Computed values

Formula & Symmetry & System & Method & Result \\
\hline
Na$_3$AgH$_4$O$_4$ & #8 & [010] axis strained uniaxially by -1.5% & PBEsol & longest distance from Ag to its first shell of neighbours 2.609 Å \\
AgAsO$_2$ & #5 & [001] axis strained uniaxially by +0.5% & PBEsol & longest distance from Ag to its first shell of neighbours 2.596 Å; mean transverse strain -0.140 % \\